Calculated properties

crystal  symmetry  method  remark  result
Na2PbGeSe4  Cm  GGA-PBEsol  -  hole mass (harmonic mean over directions) 0.659 m_e
calcium zinc tungsten oxide CaZnW2O8  I-4, No. 82  HISS  doubtful  hole mass (harmonic mean over directions) 1.782 m_e
scandium niobium oxide ScNbO4  Cmc21, No. 36  GGA-PBEsol  doubtful  hole mass (harmonic mean over directions) 1.617 m_e
BeZnI4  I222  DFT-LDA  doubtful  hole mass (harmonic mean over directions) 0.833 m_e
sodium aluminum indium iodide Na4AlInI6  C2/m, No. 12  OFR2  -  hole mass (harmonic mean over directions) 0.482 m_e; energy of mixing from Na2AlI3 and Na2InI3 in the Immm structure 0.347 meV/atom
Cs2KNaOI2  Immm, No. 71  r2SCAN meta-GGA  doubtful  hole mass (harmonic mean over directions) 3.479 m_e
Mg3BN3  P4/mmm  MS0  doubtful  hole mass (harmonic mean over directions) 1.035 m_e
NaAlPo2  I4/mcm, No. 140  r2SCAN meta-GGA  doubtful  hole mass (harmonic mean over directions) 0.621 m_e
MgZnCdSeTe2  C2, No. 5  r2SCAN meta-GGA  -  hole mass (harmonic mean over directions) 0.316 m_e; highest zone-centre vibration of the computed cell 276.4 cm⁻¹; energy of mixing from MgZn2SeTe2 and MgCd2SeTe2 in the Imm2 structure 0.833 meV/atom
sodium lanthanum telluride NaLaTe2  R-3m, No. 166  rev-vdW-DF2  -  hole mass (harmonic mean over directions) 0.834 m_e
CuGaSiSe4  I-4, No. 82  TASK  -  hole mass (harmonic mean over directions) 0.581 m_e
rubidium sodium zinc antimonide RbNaZn2Sb2  P-3m1, No. 164  r2SCAN meta-GGA  -  hole mass (harmonic mean over directions) 0.137 m_e
ScAuO2  R-3m  vdW-DF-cx  -  hole mass (harmonic mean over directions) 0.368 m_e
bismuth scandium indium nitride BiSc3In2N6  P3m1, No. 156  SOGGA  -  hole mass (harmonic mean over directions) 0.558 m_e
barium calcium gold phosphide BaCaAuP  F-43m, No. 216  r2SCAN meta-GGA  -  hole mass (harmonic mean over directions) 0.280 m_e
lithium lutetium telluride LiLuTe2  R-3m, No. 166  GGA-PBEsol  -  hole mass (harmonic mean over directions) 0.329 m_e; shear modulus (Hill average) 23.97 GPa; Young's modulus (Hill average) 59.16 GPa; elastic constant C11 78.59 GPa; elastic constant C12 20.32 GPa